{"formula": "low-density a-InGaZnO₄ (ρ = 4.75 g/cm³)", "case": "O atom (neighbours Ga at 1.85 Å (which has 4 O), Zn at 1.89 Å (3 O), In at 2.27 Å (4 O); 3.57 Å from the defect) at an O vacancy holding one H (charge 0; as H on metal; the missing O was bonded to 2 In and 1 Ga; nearest metals Ga at 1.7 Å, In at 2.7 Å, Zn at 3.3 Å, Ga at 3.3 Å and In at 3.4 Å)", "xc": "HSE06 on r²SCAN geometries", "remark": "a learned potential made the glass", "local s spin magnetization inside the PAW sphere [electrons]": 0.008, "p-projected spin density integrated over the atomic PAW sphere [electrons]": 0.055}